Task: estimate the r2SCAN+rVV10 result for SbS2 (C2/m) (no spin).
Answer: crystallographic density Dx 4.00 g/cm3 and cohesive energy of the solid 3.14 eV per atom